Calculated properties

Formula  Space group  Case  Method  Remark  Surface energy [J/m²]
LiGaSi2O6 clinopyroxene  #15  (001) slab, 9.9 Å slab  r2SCAN+D4  -  1.67
LiSrBi  #62  (100) slab, 4.0 Å slab  GGA-PBEsol  doubtful: the cells may differ in a second way, such as a distortion that only some of them made, so their differences needn't come from the stated change  0.58
Zr6Ga2Al  P-62m  (10-10) surface, 13.0 Å film  r²SCAN  -  1.90
Sr5Mg  R32  (10-10) surface, 4.0 Å film  r²SCAN  doubtful: it includes the strain energy of another functional's geometry  0.39